First-principles data

Ti5Si3 (space group P63/mcm), Ti-Si divacancy; r²SCAN + transition-state theory with r²SCAN vibrations (remark: this method missed its lab check on diffusion in compounds; uses lower magnetic states in which it wasn't relaxed); base-10 logarithm of the point-defect diffusivity (cm²/s) at 300 °C for migration within the basal plane -20.3
Al adatom on Al-terminated θ-CuAl2(001), ideal cut, lowest-energy termination; r²SCAN + transition-state theory with r²SCAN vibrations (remark: this method missed its lab check on pure metals' adatoms); log10 D of the defect itself, not weighted by its concentration, in cm²/s at 300 °C -5.1; log10 of the surface diffusion coefficient for mass transport times layer thickness, δD_s in cm³/s, at 100 °C for the stoichiometric crystal -21.7; log10 of the surface diffusion coefficient for mass transport times layer thickness, δD_s in cm³/s, at 300 °C for the stoichiometric crystal -17.2; log10 of the surface diffusion coefficient for mass transport times layer thickness, δD_s in cm³/s, at 400 °C for the stoichiometric crystal -16.0
the Ni vacancy on Al-terminated D513 Ni2Al3(0001), ideal cut, lowest-energy termination; PBEsol + transition-state theory with r²SCAN vibrations (remark: the same calculation in r2SCAN missed its lab check on pure metals' adatoms; this ideal face wouldn't be stable in equilibrium); log10 D of the defect itself, not weighted by its concentration, in cm²/s at 300 °C -18.9; log10 of the surface diffusion coefficient for mass transport times layer thickness, δD_s in cm³/s, at 100 °C for the stoichiometric crystal -42.2; log10 of the surface diffusion coefficient for mass transport times layer thickness, δD_s in cm³/s, at 300 °C for the stoichiometric crystal -30.4; log10 of the surface diffusion coefficient for mass transport times layer thickness, δD_s in cm³/s, at 400 °C for the stoichiometric crystal -27.1
the Pt adatom on Si-terminated I4/mmm Pt2Si(001), ideal cut, lowest-energy termination; r²SCAN + transition-state theory with r²SCAN vibrations (remark: this method missed its lab check on pure metals' adatoms; this ideal face wouldn't be stable in equilibrium); log10 D of the defect itself, not weighted by its concentration, in cm²/s at 300 °C -6.5; log10 of the surface diffusion coefficient for mass transport times layer thickness, δD_s in cm³/s, at 100 °C for the stoichiometric crystal -23.8; log10 of the surface diffusion coefficient for mass transport times layer thickness, δD_s in cm³/s, at 300 °C for the stoichiometric crystal -18.9; log10 of the surface diffusion coefficient for mass transport times layer thickness, δD_s in cm³/s, at 400 °C for the stoichiometric crystal -17.6
Al3Ti (space group I4/mmm), Ti vacancy, D022 structure; r²SCAN + transition-state theory with r²SCAN vibrations (remark: this method missed its lab check on diffusion in compounds); base-10 logarithm of the point-defect diffusivity (cm²/s) at 300 °C for migration within the basal plane -26.0
ZrAl (space group No. 63), aluminum self-interstitial (Al$_{i}$); r²SCAN + transition-state theory with r²SCAN vibrations (remark: this method missed its lab check on diffusion in compounds); lg D of the migrating defect in the [001] direction (c axis), D in cm² s⁻¹, 300 °C -13.6
Si adatom on MnP-structured RhSi(010) with mixed Rh–Si termination, ideal cut; RPBE + transition-state theory with r²SCAN vibrations (remark: the same calculation in r2SCAN missed its lab check on pure metals' adatoms); log10 of the surface-defect hopping diffusivity in cm²/s at 300 °C, transverse to [100] -11.0; common logarithm of the surface mass-transport product δD (cm³/s) across [100] in stoichiometric material at 100 °C -28.1; common logarithm of the surface mass-transport product δD (cm³/s) across [100] in stoichiometric material at 300 °C -21.6; common logarithm of the surface mass-transport product δD (cm³/s) across [100] in stoichiometric material at 400 °C -19.8
Ru2Si (space group Pnma), interstitial Ru; RPBE + transition-state theory with r²SCAN vibrations (remark: the same calculation in r2SCAN missed its lab check on diffusion in compounds; its lowest form is Ru on Si's site plus Si interstitial); log10(D$_{defect}$,b / cm² s⁻¹) at 300 °C -10.7
Si adatom on CrB-structured CaSi(001) with mixed Ca–Si termination, ideal cut; RPBE + transition-state theory with r²SCAN vibrations (remark: the same calculation in r2SCAN missed its lab check on pure metals' adatoms; a lower path may exist; this ideal face wouldn't be stable in equilibrium); log10 of the surface-defect hopping diffusivity in cm²/s at 300 °C, transverse to [100] -14.3
copper adatom on the aluminum-terminated (11$\bar{1}$) face of CuAl in the C2/m structure, top atoms shifted to the lowest form found in the cut's own cell, cell with β = 125°; PBEsol + transition-state theory with r²SCAN vibrations (remark: the same calculation in r2SCAN missed its lab check on pure metals' adatoms; its lowest form is Cu on Al's site plus Al adatom; a lower form of the defect may exist; this form of the face wouldn't be stable in equilibrium; the path runs obliquely to this direction); log10 D$_{defect}$ (cm²/s) at 300 °C, ∥ [1$\bar{1}$0] -8.1; base-10 logarithm of the surface mass-transport coefficient δD in cm³ s⁻¹ in the [1$\bar{1}$0] direction at 100 °C, stoichiometric material -26.2; base-10 logarithm of the surface mass-transport coefficient δD in cm³ s⁻¹ in the [1$\bar{1}$0] direction at 300 °C, stoichiometric material -20.7; base-10 logarithm of the surface mass-transport coefficient δD in cm³ s⁻¹ in the [1$\bar{1}$0] direction at 400 °C, stoichiometric material -19.1
NiSi (space group No. 62), silicon self-interstitial (Si$_{i}$); RPBE + transition-state theory with r²SCAN vibrations (remark: the same calculation in r2SCAN missed its lab check on diffusion in compounds; its lowest form is Si on Ni's site plus Ni interstitial); log10 D$_d$ ∥ a (defect diffusivity in cm²/s, T = 300 °C) -14.7
TaSi$_2$ (space group No. 180), substitutional Ta on the Si sublattice paired with a single Si vacancy; r²SCAN + transition-state theory with r²SCAN vibrations (remark: this method missed its lab check on diffusion in compounds); base-10 logarithm of the point-defect diffusivity (cm²/s) at 300 °C for migration within the basal plane -23.7